Simulation summary

Crystal & Symmetry & Functional & Result \\
\hline
CrVWO6 & P-31c & PBE & density 6.75 g/cm³; energy above competing phases 74 meV/atom; cohesive energy 6.15 eV/atom; states at Fermi level 0.36 per eV per atom \\
SnHgCs$_2$ & No. 189 & r²SCAN & density 4.79 g/cm³; cohesive energy 1.51 eV/atom; states at Fermi level 0.179 per eV per atom \\